{"formula": "amorphous In-Ga-O with In:Ga = 2:1", "case": "O atom (bonded to 2 In and 1 Ga; 3.78 Å from the defect) at an O vacancy (charge 0; the missing O was bonded to 3 In; nearest metals In at 1.7 Å, In at 2.0 Å, In at 2.2 Å, In at 3.2 Å and In at 3.3 Å)", "xc": "DFT (r2SCAN)", "remark": "such values missed their lab check; a learned potential made the glass", "¹⁷O C_Q [MHz]": 5.03, "asymmetry parameter η of the electric field gradient tensor": 0.39}
{"formula": "amorphous In-Ga oxide (In:Ga = 3:1)", "case": "O atom (bonded to 3 In and 1 Ga; 3.77 Å from the defect) at interstitial H (charge -1; as H on metal; nearest metals In at 1.8 Å, In at 1.9 Å, In at 2.9 Å, In at 3.2 Å and In at 3.3 Å)", "xc": "HSE06 on r2SCAN geometries", "remark": "such values missed their lab check; a learned potential made the glass; usually not the lowest form at this charge; the sign means little, as η is near 1", "¹⁷O C_Q [MHz]": -1.66}